With GGA-PBEsol, we obtain for Ga₂NSb in No. 26 (+1.2% uniaxial strain along [100]) a mean atomic volume of 18.6 Å³/atom.